formula, symmetry, system, expt., method, result
AlSb (aluminium antimonide), #136, -, AlSb (F-43m): formation enthalpy -50.4 kJ/mol (298 K), GGA-PBEsol, formation energy -0.05 eV per atom
SnPbTe2, P-6m2, 4 + 4 superlattice, -, HSE, calculated Eg 0.00 eV